Calculated properties

With LAK + Boltzmann transport, we obtain for face-centered cubic Al(100) with one adsorbed F atom in each surface cell (lateral cell area of 128 Å²) (remark: the same calculation in r2SCAN missed its lab check) a diffusivity of surface scattering, 1 - p (0 if perfectly specular) of 0.170, a resistivity size-effect coefficient per surface, Δρ × t, thick-film limit of 1.97 μΩ cm nm, a diffuse scattering cross-section per defect, σ_diff of 13.0 Å² and an added resistivity × thickness versus the clean surface, scaled to one defect per nm² of 1.50 μΩ cm nm. With DFT (r2SCAN), we obtain for a Ga atom (bonded to 4 O; 3.96 Å from the defect) at an O vacancy holding one H (charge -1; as H on metal; the missing O was bonded to 3 In and 1 Zn; nearest metals In at 1.7 Å, Zn at 2.0 Å, In at 2.5 Å, In at 2.7 Å and In at 2.8 Å) in low-density a-InGaZnO₄ (ρ = 5.53 g/cm³) (remark: such values missed their lab check; a learned potential made the glass; it may ionize in a larger cell; metals trap two of the electrons, and in HSE06 such forms are almost never as stable as charge +1; the sign means little, as η is near 1) a ⁷¹Ga C_Q of 18.3 MHz and an EFG asymmetry parameter η of 0.95. Calculations on S on O's site next to a vacancy of Zn in wurtzite ZnO (space group P63mc) (charge 0) with DFT (r2SCAN) yield a Zn Bader charge averaged over 2 atoms located 3.6 Å from the center of the defect of 1.28 e and an O Bader charge averaged over 4 atoms located 3.9 Å from the center of the defect of -1.27 e. With transition-state theory on ωB97M(2)//PBE0-D3(BJ), we obtain for the gas-phase reaction Ga(NEt2)3 → GaH(NEt2)2 + EtN=CHMe (remark: not checked against measurements) a lg(k∞/s⁻¹) at T = 200 °C of -6.0, a lg(k∞/s⁻¹) at T = 300 °C of -2.6 and a lg(k∞/s⁻¹) at T = 400 °C of -0.3. With r²SCAN + Boltzmann transport with a constant mean free path, we obtain for Ni₅Sb₂ (space group C2/m, No. 12) (r2SCAN-relaxed structure, b < c < a) (remark: this method missed its lab check; the mean Hall coefficient's sign depends on the scattering that is assumed; the bands' parts of the mean Hall coefficient nearly cancel, so unequal scattering could change even its sign) an ordinary R_H at 295 K (low-field limit, directional average, negative if electron-like) of -0.075 ×10⁻¹⁰ m³/C. Calculations on 2H-WS2 (P63/mmc) with Br on 1% of the S sites (3.7×10²⁰ cm⁻³) (bulk layered crystal, periodic array of neutral dopants, at the undoped r2SCAN+rVV10 lattice, no spin-orbit coupling) with LAK on r²SCAN+rVV10 geometries (remark: not checked against measurements; its carriers are neither clearly free nor bound) yield a magnetic moment per impurity atom of 0.81 Bohr magnetons, a spin magnetic moment at the Br site of 0.03 Bohr magnetons and a magnetic moment on the atoms neighboring Br of 0.54 Bohr magnetons. With RPBE//r²SCAN+rVV10, we obtain for the reaction Cl(g) → Cl(surface) on half-monolayer (2×1)-O structure on Mo(110), with O in threefold-coordinated hollows, after adsorbing Cl at an areal density of 3.6 × 10¹⁴ cm⁻² (surface unit cell of 1.12 nm²) (remark: r2SCAN+rVV10 missed its lab check; a rebuilt layer, which a real surface needn't reach) an avg. reaction energy, zero to current coverage of -3.19 eV. With r²SCAN+rVV10, we obtain for wurtzite-type AlN with scandium substituted on 8.33% of the cation sites ((0001)-oriented film at -1% biaxial strain, single Al₄₄Sc₄N₄₈ special quasirandom structure) (remark: not checked against measurements) a static dielectric constant in the c-plane, strain-clamped of 8.04 and a static k value along c at fixed strain of 9.70. Calculations on the band of the bend of OH bonded to Si (mixed with the motion of the slab's own bonds; Si-O stretch of OH bonded to Si; the higher in wavenumber of 2 such; 3 modes per cell) at the reacting site before the step O-H* + HfBr4 → O-HfBr3* + HBr on α-cristobalite SiO2(101) with 4.9 single silanols per nm² (1.6 nm² cell) with r²SCAN+rVV10 (remark: not checked against measurements) yield an absolute IR intensity A per cell (E-field perpendicular to the surface) of 6.6 km/mol. Calculations on a Zn atom (bonded to 4 O; 2.11 Å from the defect) at interstitial H (charge -1; as a hydroxyl; nearest metals Zn at 2.1 Å, In at 2.5 Å, In at 2.5 Å, In at 2.6 Å and In at 3.2 Å) in In-Zn-O in the amorphous phase (In:Zn at. ratio 5:1) with LAK on r²SCAN geometries (remark: such values missed their lab check; a learned potential made the glass; it may ionize in a larger cell; metals trap two of the electrons, and in HSE06 such forms are almost never as stable as charge +1) yield a ⁶⁷Zn quadrupole coupling C_Q (eQV_zz/h) of 35.3 MHz. With scalar-relativistic ωB97M-V, we obtain for an isolated pair of neutral Nb and Hg atoms (lowest electronic state found, head-on collision, by centre-of-mass energy) (remark: not checked against measurements) a minimum internuclear distance at a collision energy of 1 eV of 2.297 Å, a minimum internuclear distance at a collision energy of 3 eV of 2.093 Å, a minimum internuclear distance at a collision energy of 10 eV of 1.813 Å, a minimum internuclear distance at a collision energy of 30 eV of 1.531 Å, a minimum internuclear distance at a collision energy of 100 eV of 1.228 Å and a minimum internuclear distance at a collision energy of 300 eV of 0.978 Å. Calculations on Cr on the Hf site in monoclinic HfO₂ (charge -2, spin 2, about C1 symmetry, nucleus: O with 3 Hf at 2.06 to 2.15 Å, 2.71 Å from the atom with the most spin) with DD-PBE0 on HSE06 geometries (remark: the sign means little, as η is near 1) yield a quadrupolar coupling constant χ of oxygen-17 of -0.64 MHz. Calculations on Bi₂Pt₃Se₂ (space group I2₁3, No. 199) (r²SCAN geometry) with r²SCAN + SOC yield a G/A (ballistic) across (001) of 0.197 ×10¹⁵ S/m², a G/A (ballistic) across (110) of 0.193 ×10¹⁵ S/m² and a G/A (ballistic) across (111) of 0.194 ×10¹⁵ S/m². Calculations on solid In2(mmp)2(Me)4 (molecular crystal, space group P21/c, 2 formula units per primitive cell) with rev-vdW-DF2 yield a mean In–O bond distance of 2.215 Å, a mean In–C bond distance of 2.171 Å, a nearest H–H distance between neighbouring molecules of 2.20 Å, a closest intermolecular C···H contact of 2.85 Å, a closest intermolecular O···H contact of 2.78 Å and a closest intermolecular In···C contact of 4.18 Å. Calculations on the band of the symmetric C-H stretch of CH3 bonded to three Ru (one mode per cell) at the reacting site before the step Me* + H* → CH4 (earlier: CH4 dissociates at a bond to H) on Ru(0001) with no preadsorbed species (1.0 nm² supercell) with rev-vdW-DF2 yield an average length of the bonds undergoing the stretching vibration of 1.130 Å. Calculations on surface decomposition of SiCl₂N(CH₃)₂* to SiClN(CH₃)₂* + Cl* on the Si termination of tetragonal-phase WSi₂(112) with r²SCAN+rVV10//rev-vdW-DF2 (remark: not checked against measurements) yield a reaction energy at infinite separation of the adsorbed species of -0.09 eV. With scalar-relativistic r²SCAN, we obtain for the isolated neutral Si–I diatomic system (lowest electronic state found, unrestricted calculation) a S² expectation value at an internuclear distance of 0.25 Å of 0.75, a S² expectation value at an internuclear distance of 0.3 Å of 0.75, a S² expectation value at an internuclear distance of 0.35 Å of 0.75, a S² expectation value at an internuclear distance of 0.4 Å of 0.85, a S² expectation value at an internuclear distance of 0.45 Å of 3.76 and a S² expectation value at an internuclear distance of 0.5 Å of 3.76. Calculations on the reaction OH(surface) + 1/2 Br2(g) → Br(surface) + 1/2 O2(g) + 1/2 H2(g) on hydroxylated β-Ga2O3(010), with 5.8 terminal OH and 5.8 bridging OH per nm², after replacing 2.9 OH per nm² by Br (1.37 nm² cell) with rev-vdW-DF2//r²SCAN+rVV10 (remark: not checked against measurements) yield an avg. reaction energy, zero to current coverage of 1.35 eV. With DFT (LDA), we obtain for wurtzite-type GaN with erbium substituted on 50% of the cation sites (zero pressure, single Ga₂₄Er₂₄N₄₈ SQS realization, uniform (no nucleation or domain walls) switching through the layered hexagonal structure) (remark: the same calculation in r2SCAN+rVV10 missed its lab check; real films switch at far lower fields) an E_c,int from the path's maximum slope, forward direction of 11.9 MV/cm and an intrinsic E_c from the steepest slope of the path (backward) of 12.4 MV/cm. Calculations on C on the O site in α-Al₂O₃ (space group R-3c, No. 167) (charge 0, spin 1, about C2 symmetry, nucleus: Al with 5 O at 1.86 to 1.99 Å and 1 C at 1.94 Å, 1.94 Å from the atom with the most spin, mean of 2 alike) with hybrid DFT (HSE06) (remark: the isotropic part lacks core polarization) yield a smallest-magnitude principal component of A(²⁷Al) of 0.02 MHz, an intermediate-magnitude principal component of A(²⁷Al) of -0.89 MHz and a largest-magnitude principal component of A(²⁷Al) of 10.2 MHz. With ωB97X-D3(BJ), we obtain for the reactant complex of the gas-phase protolysis Ir(acac)(cod) + HCl → Ir(cod)Cl + Hacac (singlet; Hacac: acetylacetone (enol), acac: acetylacetonate, cod: 1,5-cyclooctadiene) an entropy with respect to the infinitely separated reactants (298 K, 1 bar) of -130.4 J/(mol K), an Ir···H separation in the additional bonding contact between the reactants of 2.13 Å, an Ir-H MBO (additional reactant–reactant bond) of 0.16 and a Hirshfeld charge of the first reactant fragment of 0.10 e. Calculations on the gas-phase dissociative ionization e⁻ + acac → CH3CCHC(O)CH3⁺ + O + 2 e⁻ (parent molecule: the neutral radical of the acetylacetonato ligand) with CCSD(T)//ωB97X-D3(BJ) (remark: not checked against measurements) yield a reaction threshold energy from thermochemistry at 0 K of 12.91 eV. Calculations on one Ag atom on free-standing pristine monolayer 1H-MoS2, at 4% biaxial tension with r²SCAN+rVV10 (remark: not checked against measurements) yield a through-sheet diffusion barrier from where the atom lands of 3.44 eV. Calculations on gaseous BMe(NMe2) (name: (dimethylamido)(methyl)boron) with CCSD(T)//ωB97X-D3(BJ) (remark: not checked against measurements; more diffuse functions might bind the anion more; the ion is at best metastable) yield an electron affinity E(optimized neutral) − E(optimized anion) of 0.00 eV and an E(neutral) − E(anion) at the anion's equilibrium geometry of 0.17 eV. Calculations on the gas-phase reaction Ir(CH2CHCHCH2)Cp → Ir(CH2CHCHCH2) + Cp with a collision-limit estimate on r²SCAN-D4//PBE0-D3(BJ) with Lindemann falloff (remark: not checked against measurements) yield a log₁₀ k_ub (s⁻¹), upper bound at T = 300 °C and p(N₂) = 100 Pa of -24.1. With r²SCAN+rVV10, we obtain for Y- and Nb-codoped o-HfO₂ (Pca2₁), Y at 6.25% and Nb at 6.25% of the cation sublattice (zero stress, single Hf₂₈Y₂Nb₂O₆₄ SQS, homogeneous polarization switching via Pbcm, O ions crossing the cation planes) a V/N_cation at the transition state of 32.54 Å^3 and a computed bandgap (at the transition state) of 3.72 eV. With PBE0-D3(BJ)//ωB97X-D3(BJ), we obtain for the gas-phase dissociative ionization e⁻ + Ru(allyl)(CO) → Ru(allyl) + CO⁺ + 2 e⁻ (remark: not checked against measurements) a reaction threshold energy from thermochemistry at 0 K of 16.31 eV. With rev-vdW-DF2 on r²SCAN+rVV10 geometries, we obtain for the reaction Si-C + HF → Si-F + H-C of one molecule with one Si-C bond in H-containing amorphous SiOCN (11 at.% H, simulated as Si₄₀O₄₀N₁₈C₁₀H₁₄) (attack on one representative Si center with 2 O, 1 N and 1 C neighbors, breaking its 1.86 Å bond to C with 2 H and 2 Si neighbors at 109°, 110° and 112° to that bond) (remark: barely checked against measurements; the glass is a bond-switching model; probably about 0.2 eV too low, to judge by coupled cluster on molecules) a barrier height ΔE‡ relative to the infinitely separated molecule and glass of 1.37 eV and a barrier to reaction from the molecule's energetically most favourable state beside the bond of 1.46 eV. With rev-vdW-DF2//r²SCAN+rVV10, we obtain for ClF3 adsorbed on Si0.5Ge0.5(100)-(2×1), with one H on each dimer atom (coverage 0.82 per nm², reacted: split into Cl (on Si) and 3 × F (on Si), 3 Cl-F bonds opened) (remark: not checked against measurements; one random arrangement of the alloy; other products may be lower) a reactive adsorption energy relative to the gas-phase molecule (negative = exothermic) of -9.27 eV. With RPBE on r²SCAN geometries, we obtain for W on the Ni site in AlNi (space group Pm-3m, No. 221) (rich conditions defined by equilibrium with the elemental solids or by vacancy formation energies falling to zero, other intermetallic or compound phases disregarded) (remark: not checked against measurements) an E_sol(W), Ni-rich, μ_W = E_bulk(W) of 2.48 eV and an E_sol(W), Al-rich, μ_W = E_bulk(W) of 1.44 eV. With harmonic transition-state theory on r²SCAN+rVV10//rev-vdW-DF2, we obtain for conversion of surface-bound cyclo[CCCH₂CHCHCCH₂CH] to cyclo[CCCH₂CHCHCCHCH] by O adatoms, with OH* as co-product, on Rh(111) (remark: the same calculation in rev-vdW-DF2 missed its lab check on barriers; the slab's lower magnetic state isn't used) a log10 of the forward reaction rate per site in s⁻¹ at unit coverages and 200 °C of 1.6, a log10 of the forward reaction rate per site in s⁻¹ at unit coverages and 300 °C of 3.7, a log10 of the forward reaction rate per site in s⁻¹ at unit coverages and 400 °C of 5.2 and a log10 of the reverse rate coefficient in s⁻¹ per surface site at 300 °C, for unit coverages of the reacting species of 2.0. Calculations on AlCl₃F(a) → AlCl₂F(a) + Cl(a) on the Al-terminated (110) face of Al₃Ti with harmonic transition-state theory on RPBE//rev-vdW-DF2 yield a log10 of the forward rate constant in s⁻¹ at 200 °C of 12.4, a log10 of the forward rate constant in s⁻¹ at 300 °C of 12.4, a log10 of the forward rate constant in s⁻¹ at 400 °C of 12.4 and a log10 of the reverse rate coefficient in s⁻¹ per surface site at 300 °C, for unit coverages of the reacting species of 8.2.